Simulation summary

Within vdW-DF3-opt2, Zn3Ca2Sr (space group P4/mmm, no. 123) is found to have a D(E) averaged from about 0.2 eV below to about 0.2 eV above EF of 0.727 states/eV per atom. A (100) slab of Al2Y4O (space group I4/mmm, no. 139) (t_film = 11.4 Å) was studied in r2SCAN meta-GGA, where its D(E) averaged from about 0.2 eV below to about 0.2 eV above EF equals 0.736 states/eV per atom.